Computed values

| Compound | Space group | Theory | B0 [GPa] |
|---|---|---|---|
| rhombohedral RbCeTe2 | R-3m | PBEsol | 26 |
| orthorhombic Ca4BiBr5 | Cmmm | r²SCAN+rVV10 | 29 |